{"formula": "BaGaAlS4", "sg": "Fddd", "case": "(110) surface", "xc": "r²SCAN+rVV10", "E_surf [J m-2]": 0.55}